Calculated properties

According to DFT-r2SCAN, S on O's site next to Zr on Hf's site in monoclinic HfO2 in P21/c (charge +2, on the O site with 3 Hf at 2.04 to 2.14 Å, atom: O with 1 S at 1.71 Å, 2 Hf at 2.15 to 2.24 Å and 1 Zr at 2.28 Å, 1.7 Å from the defect) has an O Bader charge q (ground state) of -1.19 e and an O Bader charge variation ΔQ with respect to the perfect lattice of 0.10 e.